Calculated properties

Q: What does DD-PBE0 on HSE06 geometries give for Be on Ga's site next to O on As's site in zinc-blende GaAs (F-43m) (charge -1, spin 1/2, about Cs symmetry) (remark: this charge is never the stable one)?
A: The net unpaired spin on all arsenic atoms combined is 0.33 electrons, the net unpaired spin on all beryllium atoms combined is 0.01 electrons, the net unpaired spin on all gallium atoms combined is 0.58 electrons and the net unpaired spin on all oxygen atoms combined is 0.08 electrons.